## D022 VPt3, under biaxial strain of +1% in the (100) plane
MACE-MPA-0 (machine-learned potential) results
remark: without LO-TO splitting
highest Γ-point phonon frequency: 163 1/cm

## InAl4AsSb4 [R3m]
PBEsol results
remark: without LO-TO splitting
highest Γ-point phonon frequency: 353 1/cm

## Ni2RhAl [P4/mmm], same cell size and shape as Pt2RhAl
HSE06 results
remark: without LO-TO splitting
highest Γ-point phonon frequency: 216 1/cm

## Ga2AlPAs2 [I-4m2], under biaxial strain of -0.8% in the (001) plane
PBEsol results
remark: without LO-TO splitting
highest Γ-point phonon frequency: 392 1/cm

## NbCoGa2 [P4/mmm]
HISS results
remark: without LO-TO splitting
highest Γ-point phonon frequency: 250 1/cm

## Sn4C5 [I4/m]
r²SCAN results
remark: without LO-TO splitting
highest Γ-point phonon frequency: 528 1/cm

## Sr2CaSnTe4 [P2/m]
r²SCAN results
remark: without LO-TO splitting
highest Γ-point phonon frequency: 179 1/cm

## TaNiGe2 [P4/mmm]
HISS results
remark: without LO-TO splitting
highest Γ-point phonon frequency: 212 1/cm

## Na2PtSe2 [Cmc21], uniaxially strained by +1.2% along [010]
r²SCAN results
remark: without LO-TO splitting
highest Γ-point phonon frequency: 228 1/cm

## Ti2Co [I4/mmm]
rev-vdW-DF2 results
remark: without LO-TO splitting
highest Γ-point phonon frequency: 329 1/cm

## Mg2Sc2Pd [I4/mmm]
PBEsol results
remark: without LO-TO splitting
highest Γ-point phonon frequency: 265 1/cm

## LaC3O6H3 [R3m], same cell size and shape as LuC3O6H3
r²SCAN results
remark: without LO-TO splitting
highest Γ-point phonon frequency: 3117 1/cm

## Ga2CO [R-3m]
r²SCAN results
remark: without LO-TO splitting
highest Γ-point phonon frequency: 640 1/cm

## InGa2AlAs4 [R3m]
r²SCAN results
remark: without LO-TO splitting
highest Γ-point phonon frequency: 371 1/cm

## K2CdPbO4 [P2/m]
HISS+SOC results
remark: without LO-TO splitting
highest Γ-point phonon frequency: 533 1/cm

## Rh3CuAl4 [P4/mmm]
PBEsol results
remark: without LO-TO splitting
highest Γ-point phonon frequency: 400 1/cm

## Cd2Mg3S3Se2 [R3m]
r²SCAN results
remark: without LO-TO splitting
highest Γ-point phonon frequency: 371 1/cm

## Mo3S4Se2 [P3m1]
rVV10 results
remark: without LO-TO splitting
highest Γ-point phonon frequency: 375 1/cm

## ScGa2 [Cmcm]
PET-OMAD-S (machine-learned potential) results
remark: without LO-TO splitting
highest Γ-point phonon frequency: 264 1/cm

## L12 Pt3In [Pm-3m], +1.6% biaxial strain in the (111) plane, other dimensions held
PET-OMAD-S (machine-learned potential) results
remark: without LO-TO splitting
highest Γ-point phonon frequency: 172 1/cm

## Ag3ZnAl6 [P-3m1]
PBEsol results
remark: without LO-TO splitting
highest Γ-point phonon frequency: 351 1/cm

## SrHg2In2 [I4/mmm]
r²SCAN results
remark: without LO-TO splitting
highest Γ-point phonon frequency: 125 1/cm

## Rb3NbO4 [I4/mmm]
MACE-MPA-0 (machine-learned potential) results
remark: without LO-TO splitting
highest Γ-point phonon frequency: 733 1/cm

## Sr2Y2CuAgSe6 [Amm2]
MACE-MPA-0 (machine-learned potential) results
remark: without LO-TO splitting
highest Γ-point phonon frequency: 188 1/cm